Formula  Symmetry  Theory  Effective density of valence states at 300 K [per cm³]  Distance to the next valence band of its spin [eV]  Distance to the valence top of the other spin [eV]
monoclinic LiCa$_{2}$PuS$_{4}$  No. 10  r2SCAN  2.6e+19  0.14  1.29
triclinic C$_{10}$H$_{11}$Br$_{3}$N$_{4}$NiO  No. 2  r²SCAN+rVV10  2.3e+20  0.00  0.40
monoclinic CuNiFe$_{4}$O$_{8}$  No. 12  r²SCAN+U  1.1e+20  1.13  0.50
Cs2KGdBr6  Fm-3m  r²SCAN+rVV10  5.6e+20  0.00  0.00
La5FeRe3O16  P-1  r²SCAN+U  1.2e+20  0.10  0.27
Mn2InGaO6  R3  r²SCAN+U  1e+20  0.24  1.88
triclinic BeCrSnF$_{6}$  No. 1  r²SCAN+U+rVV10  1.1e+21  0.70  1.95
trigonal Rb$_{2}$MnFeH$_{6}$  No. 164  r2SCAN  8.4e+20  0.00  0.20
triclinic KLi$_{2}$TiCl$_{6}$  No. 2  r²SCAN+U+rVV10  3.6e+20  1.71  1.78
Cs2NaGdF6  Fm-3m  r2SCAN  2.4e+21  0.00  0.78
triclinic C$_{8}$H$_{12}$CuN$_{6}$O$_{6}$  No. 2  r²SCAN+rVV10  1.1e+21  0.81  0.35
monoclinic (CH$_{3}$NH$_{3}$)$_{2}$NaRuCl$_{6}$  No. 12  r²SCAN+rVV10  2.1e+20  0.00  0.34